Compound & Symmetry & Case & Method & Remark & ΔE$_{seg}$ (site adjacent to the fault plane, nearest position, negative = segregation favored) [eV] & E$_{seg}$ at the most stable site near the fault, negative for binding [eV] & Change in fault energy per 1% of sites, estimated for a dilute random solid solution [mJ/m²] \\
\hline
Ir & Fm$\bar{3}$m & Ti substituting for Ir at the unstable stacking fault for 1/6[11$\bar{2}$] slip on (111) & DFT (r2SCAN) & not checked against measurements & 0.012 & -0.171 & -5.7 \\